DFT results

monoclinic La<sub>2</sub>Fe<sub>2</sub>Ge<sub>2</sub>C in C2/m was studied in DFT (r2SCAN), where its mean Fe spin magnetic moment including the spin polarization it induces equals 2.06 Bohr magnetons.
Within DFT (r2SCAN), tetragonal yttrium zirconium iron silicide (YZrFe<sub>4</sub>Si<sub>4</sub>) in P4/mmm is found to have a mean Fe spin magnetic moment including the spin polarization it induces of 2.51 Bohr magnetons.
CrO(OH) in Pmn21 was studied in r2SCAN+U, where its mean Cr spin magnetic moment including the spin polarization it induces equals 3 Bohr magnetons.
Within DFT (r2SCAN), orthorhombic barium ruthenium oxide (Ba<sub>3</sub>Ru<sub>2</sub>O<sub>7</sub>) in Cmmm is found to have a mean Ru spin magnetic moment including the spin polarization it induces of 2.06 Bohr magnetons.
triclinic V<sub>2</sub>Te<sub>2</sub>O<sub>7</sub>F<sub>2</sub> in P-1 was studied in r2SCAN+U+rVV10, where its mean V spin magnetic moment including the spin polarization it induces equals 1 Bohr magnetons.
Within r2SCAN+U, monoclinic vanadium(IV) carbonate in C2/c is found to have a mean V spin magnetic moment including the spin polarization it induces of 1 Bohr magnetons.
trigonal rubidium iron molybdate in P-3 was studied in r2SCAN+U, where its mean Fe spin magnetic moment including the spin polarization it induces equals 5 Bohr magnetons.
rhombohedral magnesium rhenium fluoride (MgReF<sub>6</sub>) in R-3 was studied in DFT (r2SCAN), where its mean Re spin magnetic moment including the spin polarization it induces equals 3 Bohr magnetons.
Within DFT (r2SCAN), trigonal strontium magnesium ruthenium oxide (Sr<sub>3</sub>MgRu<sub>2</sub>O<sub>9</sub>) in P-3m1 is found to have a mean Ru spin magnetic moment including the spin polarization it induces of 2.66 Bohr magnetons.
Within DFT (r2SCAN), monoclinic barium strontium rhodium oxide (BaSr<sub>2</sub>RhO<sub>6</sub>) in P2<sub>1</sub>/c is found to have a mean Rh spin magnetic moment including the spin polarization it induces of 3 Bohr magnetons.
Within r2SCAN+U+rVV10, trigonal Cr<sub>3</sub>SBr<sub>7</sub> in P3m1 is found to have a mean Cr spin magnetic moment including the spin polarization it induces of 3 Bohr magnetons.
V6MnSi in Pm-3 was studied in DFT (r2SCAN), where its mean V spin magnetic moment including the spin polarization it induces equals 0.32 Bohr magnetons and its mean Mn spin magnetic moment including the spin polarization it induces equals 2 Bohr magnetons.
Within r2SCAN+U+rVV10, monoclinic NH<sub>4</sub>V(NH<sub>3</sub>)O(PO<sub>4</sub>) in P2<sub>1</sub> is found to have a mean V spin magnetic moment including the spin polarization it induces of 1 Bohr magnetons.
Within DFT (r2SCAN), La₂CoNiC in P4/mmm (remark: With all its spins parallel, the crystal lies 55 meV per spin above this order in r2SCAN, which is far less than in the model. So its spins don't follow the model, and none of these values can be relied on) is found to have a mean Co spin magnetic moment including the spin polarization it induces of 0.62 Bohr magnetons.
Within DFT (r2SCAN), Pd3Pt in Cmmm is found to have a mean Pt spin magnetic moment including the spin polarization it induces of 0.32 Bohr magnetons.
Within DFT (r2SCAN), monoclinic yttrium cobalt ruthenium oxide (Y<sub>2</sub>CoRuO<sub>6</sub>) in P2<sub>1</sub>/c is found to have a mean Co spin magnetic moment including the spin polarization it induces of 2.89 Bohr magnetons and a mean Ru spin magnetic moment including the spin polarization it induces of 1.91 Bohr magnetons.